Simulation summary

Q: What does DFT-PBEsol give for monoclinic TaLaBa₂O₆ (space group C2/m) (remark: without LO-TO splitting)?
A: The top optical phonon is 771 cm-1.

Task: estimate the DFT-HSE06 result for monoclinic ordered In₀.₂₅Al₀.₇₅Sb₀.₂₅As₀.₇₅ (space group Pm) (remark: without LO-TO splitting).
Answer: top optical phonon 357 cm-1

Task: estimate the MACE-MPA-0 (machine-learned potential) result for orthorhombic ordered K₀.₅Rb₁.₅PdH₂ (space group Amm2) (under uniaxial strain of -1.6% in the [010] direction) (remark: without LO-TO splitting).
Answer: top optical phonon 1685 cm-1

Task: estimate the EAM (force field) result for rhombohedral Ni₂PdCo (space group R3m) (+1.2% biaxial strain parallel to (0001)) (remark: without LO-TO splitting).
Answer: top optical phonon 291 cm-1

Q: What does DFT-PBEsol give for tetragonal ordered BeSe₀.₅Te₀.₅ (space group I4̄2d) (+1.5% biaxial strain parallel to (100)) (remark: without LO-TO splitting)?
A: The top optical phonon is 562 cm-1.

Q: What does DFT-HSE06 give for cubic Mo₄ZrSc (space group F4̄3m) (remark: without LO-TO splitting)?
A: The top optical phonon is 313 cm-1.

Task: estimate the MACE-MPA-0 (machine-learned potential) result for tetragonal IrLaSb (space group I4₁md) (remark: without LO-TO splitting).
Answer: top optical phonon 179 cm-1

Q: What does DFT-PBEsol give for hexagonal AgBa₂LiAs₂ (space group P6̄m2) (remark: without LO-TO splitting)?
A: The top optical phonon is 342 cm-1.

Q: What does MACE-MPA-0+D3(BJ) (machine-learned potential) give for monoclinic HfS₃ (space group P2₁/m) (applied [100]–[010] shear of +1.8%) (remark: without LO-TO splitting)?
A: The top optical phonon is 482 cm-1.
In experiments on unstrained HfS3 (P21/m), the highest zone-centre phonon is 525 cm⁻¹ (Bu diatomic S-S stretch, infrared transmission).

Q: What does PET-OMAD-S (machine-learned potential) give for AlB2-type NbB2 (space group P6/mmm) (remark: without LO-TO splitting)?
A: The top optical phonon is 765 cm-1.

Task: estimate the MACE-MPA-0 (machine-learned potential) result for tetragonal CuHfSc₂ (space group P4/mmm) (under uniaxial strain of +0.5% in the [001] direction) (remark: without LO-TO splitting).
Answer: top optical phonon 170 cm-1

Q: What does DFT-r2SCAN give for Ruddlesden-Popper CdRb₂Cl₄ (remark: without LO-TO splitting)?
A: The top optical phonon is 254 cm-1.

Q: What does AM05 give for cubic PtRhAs (space group F4̄3m) (remark: without LO-TO splitting)?
A: The top optical phonon is 220 cm-1.

Q: What does Stillinger-Weber (force field) give for orthorhombic Cd₃SSeTe (space group Imm2) (remark: without LO-TO splitting)?
A: The top optical phonon is 363 cm-1.

Q: What does DFT-r2SCAN give for tetragonal ordered GaAs₀.₈Sb₀.₂ (space group I4̄m2) (remark: without LO-TO splitting)?
A: The top optical phonon is 273 cm-1.

Task: estimate the DFT-r2SCAN result for tetragonal ordered GaP₀.₅As₀.₂₅Sb₀.₂₅ (space group I4̄) (remark: without LO-TO splitting).
Answer: top optical phonon 361 cm-1

Q: What does DFT (LDA) give for tetragonal ordered Cd₀.₂₅Hg₀.₂₅Zn₀.₅Te (space group I4̄) (remark: without LO-TO splitting)?
A: The top optical phonon is 193 cm-1.

Q: What does DFT-HSE06 give for tetragonal ZnAg₂Pt₂ (space group I4/mmm) (remark: without LO-TO splitting)?
A: The top optical phonon is 211 cm-1.

Q: What does SevenNet-0 (machine-learned potential) give for monoclinic Li₂GeSeTe (space group P2₁/m) (remark: without LO-TO splitting)?
A: The top optical phonon is 332 cm-1.

Q: What does optB88-vdW give for trigonal Nb₂C (space group P3̄m1) (remark: without LO-TO splitting)?
A: The top optical phonon is 606 cm-1.

Q: What does DFT-PBEsol give for cubic GaRhRuHf (space group F4̄3m) (+1.5% biaxial strain parallel to (001)) (remark: without LO-TO splitting)?
A: The top optical phonon is 217 cm-1.

Q: What does MACE-MPA-0 (machine-learned potential) give for hexagonal Al₃NiPtCoZr₃ (space group P6̄) (remark: without LO-TO splitting)?
A: The top optical phonon is 301 cm-1.

Q: What does PET-OMAD-S+D3(BJ) (machine-learned potential) give for rhombohedral ordered Cd₀.₄Hg₀.₆S₀.₄Te₀.₆ (space group R3m) (remark: without LO-TO splitting)?
A: The top optical phonon is 290 cm-1.

Q: What does DFT-PBEsol give for ZrInSeS (space group R3m) (remark: without LO-TO splitting)?
A: The top optical phonon is 303 cm-1.